Calculated properties

When a lutetium-on-lanthanum substitution in La2Pt3GaSi4 (lanthanum platinum gallium silicide) (C222, no. 21) (1 out of 6) is calculated with r2SCAN, the energy of substitution is 0.86 eV. We ran PBEsol on a neutral manganese vacancy in MnCo2Si (manganese cobalt silicide) (P4/mmm, no. 123) (32-atom simulation cell, with respect to the elemental phases) and found that its defect formation energy is 1.63 eV. We ran r²SCAN+D4 on an aluminum-on-cadmium substitution in Cs2CdI4 (cesium cadmium iodide) (P21/m, no. 11) (1 out of 4) and found that its theoretical largest eigenvalue gap in the neighborhood of the Fermi level is 2.171 eV and its theoretical energy separation between the highest filled and lowest empty states is 1.028 eV. We ran PBEsol on the (001) surface of Hf4TiN5 (I4/m) (8.9 Å film) and found that its E_vac − E_F is 2.28 eV. When the (11-20) surface plane of SrIn2P2 (strontium indium phosphide) (R-3m, no. 166) (thickness t = 8.2 Å) is calculated with r2SCAN, the conduction band minimum below the vacuum level is 2.91 eV. When the (111) surface of Cs2PoI6 (Fm-3m) (13.5 Å film) is calculated with HSEsol, the theoretical minimum direct energy gap is 2.564 eV. When intermetallic Ta4NbW11 (P-4m2, no. 115) is calculated with optPBE-vdW, the DOS near E_F (about ±0.4 eV) is 0.483 states/eV per atom. When As substituting for Ge in Ni5SnGe (P4/mmm) (1 in 4) is calculated with r²SCAN+SOC (remark: doubtful: the average over energy may be far from the value at the Fermi level itself, and can even change the other way), the DOS near E_F (about ±0.4 eV) is 0.396 states/eV per atom. When WC-type SeZr(11-20) (thickness t = 15.9 Å) is calculated with PBEsol, the E_vac − E_F is 3.45 eV. When the neutral bismuth self-interstitial in AgCuBiO4 (silver copper bismuth oxide) (Imma, no. 74) (28-atom simulation cell, with respect to the elemental phases) is calculated with MACE-MPA-0 (machine-learned potential), the defect formation energy is -2.17 eV. We ran HISS on a neutral copper vacancy (next to 10 Cu) in CaCu11Si (calcium copper silicide) (P-1, no. 2) (26-atom supercell) and found that its DOS near E_F (about ±0.4 eV) is 0.229 states/eV per atom. We ran r²SCAN+D3(BJ) on Hf9TiIn2 (P4/mmm) and found that its DOS near E_F (about ±0.4 eV) is 0.972 states/eV per atom.